Compound & Symmetry & Method & Result \\
\hline
Cu3Zn2Al2 & R-3m & r2SCAN meta-GGA & imaginary dielectric function ε$_{2}$ (interband only) at 3 eV 14; imaginary dielectric function ε$_{2}$ (interband only) at 5 eV 5.0 \\
Mg$_{4}$Ag$_{3}$In$_{2}$ & C2/m & r2SCAN meta-GGA & imaginary dielectric function ε$_{2}$ (interband only) at 0.5 eV 106; imaginary dielectric function ε$_{2}$ (interband only) at 0.75 eV 73; imaginary dielectric function ε$_{2}$ (interband only) at 1 eV 55; imaginary dielectric function ε$_{2}$ (interband only) at 1.25 eV 39; imaginary dielectric function ε$_{2}$ (interband only) at 1.5 eV 28; imaginary dielectric function ε$_{2}$ (interband only) at 2 eV 17 \\